First-principles data

orthorhombic magnesium manganese(III) oxide [No. 74]
functional: r²SCAN+U
rms displacement along one axis at 298 K (Mg): 0.071 Å
rms displacement along one axis at 298 K (Mn): 0.066 Å
rms displacement along one axis at 298 K (O): 0.072 Å

rhombohedral SrMg3C4O12 [No. 155]
functional: r2SCAN meta-GGA
rms displacement along one axis at 298 K (Sr): 0.095 Å
rms displacement along one axis at 298 K (Mg): 0.081 Å
rms displacement along one axis at 298 K (C): 0.078 Å
rms displacement along one axis at 298 K (O): 0.100 Å

monoclinic Al2Zn2S5 [No. 4]
functional: r2SCAN meta-GGA
rms displacement along one axis at 298 K (Zn): 0.108 Å
rms displacement along one axis at 298 K (Al): 0.093 Å
rms displacement along one axis at 298 K (S): 0.096 Å

Hf5CuSb3 [P63/mcm]
functional: r2SCAN meta-GGA
rms displacement along one axis at 298 K (Hf): 0.070 Å
rms displacement along one axis at 298 K (Cu): 0.085 Å
rms displacement along one axis at 298 K (Sb): 0.070 Å

rhombohedral YKS2 [No. 166]
functional: r²SCAN+rVV10
rms displacement along one axis at 298 K (K): 0.118 Å
rms displacement along one axis at 298 K (Y): 0.085 Å
rms displacement along one axis at 298 K (S): 0.090 Å

beta-Si3N4 [P63/m]
functional: r2SCAN meta-GGA
rms displacement along one axis at 298 K (Si): 0.050 Å
rms displacement along one axis at 298 K (N): 0.060 Å

rhombohedral titanium niobium phosphate [No. 161]
functional: r2SCAN meta-GGA
rms displacement along one axis at 298 K (Ti): 0.070 Å
rms displacement along one axis at 298 K (Nb): 0.065 Å
rms displacement along one axis at 298 K (P): 0.074 Å
rms displacement along one axis at 298 K (O): 0.121 Å

monoclinic Ta2MnCa2O8 [No. 15]
functional: r²SCAN+U
rms displacement along one axis at 298 K (Ca): 0.102 Å
rms displacement along one axis at 298 K (Mn): 0.093 Å
rms displacement along one axis at 298 K (Ta): 0.070 Å
rms displacement along one axis at 298 K (O): 0.095 Å

YbGa4 [C2/m]
functional: r2SCAN meta-GGA
rms displacement along one axis at 298 K (Yb): 0.132 Å
rms displacement along one axis at 298 K (Ga): 0.118 Å

cubic SnSr6O8 [No. 225]
functional: r2SCAN meta-GGA
rms displacement along one axis at 298 K (Sr): 0.082 Å
rms displacement along one axis at 298 K (Sn): 0.062 Å
rms displacement along one axis at 298 K (O): 0.083 Å

Be3Mn4Si3O12Se [P-43n]
functional: r²SCAN+U
rms displacement along one axis at 298 K (Be): 0.078 Å
rms displacement along one axis at 298 K (Mn): 0.088 Å
rms displacement along one axis at 298 K (Si): 0.067 Å
rms displacement along one axis at 298 K (O): 0.086 Å
rms displacement along one axis at 298 K (Se): 0.094 Å

Nd3AgSiS7 [P63]
functional: r2SCAN meta-GGA
rms displacement along one axis at 298 K (Ag): 0.106 Å
rms displacement along one axis at 298 K (Nd): 0.085 Å
rms displacement along one axis at 298 K (Si): 0.081 Å
rms displacement along one axis at 298 K (S): 0.089 Å

Ca4GeSe5 [I4]
functional: r²SCAN+rVV10
rms displacement along one axis at 298 K (Ca): 0.099 Å
rms displacement along one axis at 298 K (Ge): 0.137 Å
rms displacement along one axis at 298 K (Se): 0.097 Å

cubic Ni6La6P17 [No. 217]
functional: r2SCAN meta-GGA
rms displacement along one axis at 298 K (La): 0.079 Å
rms displacement along one axis at 298 K (Ni): 0.076 Å
rms displacement along one axis at 298 K (P): 0.074 Å

hexagonal AlNb3C2 [No. 194]
functional: r2SCAN meta-GGA
rms displacement along one axis at 298 K (Nb): 0.050 Å
rms displacement along one axis at 298 K (Al): 0.082 Å
rms displacement along one axis at 298 K (C): 0.059 Å

cubic TaBaO3 [No. 221]
functional: r2SCAN meta-GGA
rms displacement along one axis at 298 K (Ba): 0.074 Å
rms displacement along one axis at 298 K (Ta): 0.048 Å
rms displacement along one axis at 298 K (O): 0.072 Å

lacroixite (NaAlPO4F)
functional: r2SCAN meta-GGA
rms displacement along one axis at 298 K (Na): 0.123 Å
rms displacement along one axis at 298 K (Al): 0.062 Å
rms displacement along one axis at 298 K (P): 0.057 Å
rms displacement along one axis at 298 K (O): 0.076 Å
rms displacement along one axis at 298 K (F): 0.078 Å

Li2SrGeS4 [I-42m]
functional: r2SCAN meta-GGA
rms displacement along one axis at 298 K (Li): 0.144 Å
rms displacement along one axis at 298 K (Sr): 0.106 Å
rms displacement along one axis at 298 K (Ge): 0.089 Å
rms displacement along one axis at 298 K (S): 0.104 Å

rhombohedral IrCrF6 [No. 148]
functional: r²SCAN+U
rms displacement along one axis at 298 K (Cr): 0.066 Å
rms displacement along one axis at 298 K (Ir): 0.062 Å
rms displacement along one axis at 298 K (F): 0.095 Å

orthorhombic Hf3BN2 [No. 71]
functional: r2SCAN meta-GGA
rms displacement along one axis at 298 K (Hf): 0.051 Å
rms displacement along one axis at 298 K (B): 0.058 Å
rms displacement along one axis at 298 K (N): 0.061 Å

CuInW2O8 [C2/c]
functional: r2SCAN meta-GGA
rms displacement along one axis at 298 K (Cu): 0.103 Å
rms displacement along one axis at 298 K (In): 0.071 Å
rms displacement along one axis at 298 K (W): 0.064 Å
rms displacement along one axis at 298 K (O): 0.083 Å

tetragonal barium cobalt vanadate [No. 142]
functional: r²SCAN+U
rms displacement along one axis at 298 K (Ba): 0.092 Å
rms displacement along one axis at 298 K (Co): 0.077 Å
rms displacement along one axis at 298 K (V): 0.070 Å
rms displacement along one axis at 298 K (O): 0.090 Å

NaMgH3 [Pnma]
functional: r2SCAN meta-GGA
rms displacement along one axis at 298 K (Na): 0.141 Å
rms displacement along one axis at 298 K (Mg): 0.097 Å
rms displacement along one axis at 298 K (H): 0.168 Å

tetragonal Sc2Ba3F12 [No. 127]
functional: r2SCAN meta-GGA
rms displacement along one axis at 298 K (Ba): 0.093 Å
rms displacement along one axis at 298 K (Sc): 0.083 Å
rms displacement along one axis at 298 K (F): 0.112 Å

orthorhombic InCuY2S4 [No. 63]
functional: r2SCAN meta-GGA
rms displacement along one axis at 298 K (Y): 0.087 Å
rms displacement along one axis at 298 K (Cu): 0.114 Å
rms displacement along one axis at 298 K (In): 0.197 Å
rms displacement along one axis at 298 K (S): 0.100 Å

orthorhombic titanium monosilicide [No. 63]
functional: r2SCAN meta-GGA
rms displacement along one axis at 298 K (Ti): 0.062 Å
rms displacement along one axis at 298 K (Si): 0.064 Å

trigonal LaAlP2O8 [No. 147]
functional: r2SCAN meta-GGA
rms displacement along one axis at 298 K (La): 0.094 Å
rms displacement along one axis at 298 K (Al): 0.064 Å
rms displacement along one axis at 298 K (P): 0.062 Å
rms displacement along one axis at 298 K (O): 0.089 Å

Ba3AlN3 [P63/m]
functional: r2SCAN meta-GGA
rms displacement along one axis at 298 K (Ba): 0.115 Å
rms displacement along one axis at 298 K (Al): 0.108 Å
rms displacement along one axis at 298 K (N): 0.125 Å

tetragonal Sc5GeTe4 [No. 87]
functional: r2SCAN meta-GGA
rms displacement along one axis at 298 K (Sc): 0.104 Å
rms displacement along one axis at 298 K (Ge): 0.093 Å
rms displacement along one axis at 298 K (Te): 0.090 Å

chalcopyrite ZnSnN2 [I-42d]
functional: r2SCAN meta-GGA
rms displacement along one axis at 298 K (Zn): 0.078 Å
rms displacement along one axis at 298 K (Sn): 0.066 Å
rms displacement along one axis at 298 K (N): 0.073 Å

Fe3C-type Pd3Si
functional: r2SCAN meta-GGA
rms displacement along one axis at 298 K (Pd): 0.081 Å
rms displacement along one axis at 298 K (Si): 0.082 Å

orthorhombic BeCdS2 [No. 26]
functional: r2SCAN meta-GGA
rms displacement along one axis at 298 K (Cd): 0.107 Å
rms displacement along one axis at 298 K (Be): 0.100 Å
rms displacement along one axis at 298 K (S): 0.090 Å